DFT results

Q: What does mBJ give for Mg₆GeO₈ (space group Fm-3m) (remark: doubtful)?
A: The hole effective mass (harmonic mean over directions) is 1.570 m0.

Task: estimate the vdW-DF3-opt1 result for BaZrAsPO8 (space group Cm) (remark: doubtful).
Answer: hole effective mass (harmonic mean over directions) 4.088 m0

Q: What does GGA-PBEsol give for Ag2ZnSiSe2S2 (space group Pc) (remark: doubtful)?
A: The hole effective mass (harmonic mean over directions) is 0.866 m0.

Task: estimate the GGA-PBEsol result for Cs₂Hg₃Zr₂S₈ (space group P-1).
Answer: hole effective mass (harmonic mean over directions) 2.618 m0, G_H 7.35 GPa, Young's modulus E in the Hill approximation 19.11 GPa, isotropic Poisson ratio (VRH) 0.300 and isotropic aggregate V_P 2.251 km/s

Task: estimate the GGA-PBEsol result for Ra₂SrSeS₂ (space group C2/c) (remark: doubtful).
Answer: hole effective mass (harmonic mean over directions) 0.654 m0

Q: What does LAK give for Na6AgAuO2 (space group P-6m2) (remark: doubtful)?
A: The hole effective mass (harmonic mean over directions) is 2.191 m0.

Q: What does optB88-vdW give for Hf₂N₂AtBr (space group C2/c)?
A: The hole effective mass (harmonic mean over directions) is 0.472 m0.

Task: estimate the r2SCAN meta-GGA result for Sc₂Se₃ (scandium sesquiselenide) (space group R-3c).
Answer: hole effective mass (harmonic mean over directions) 0.337 m0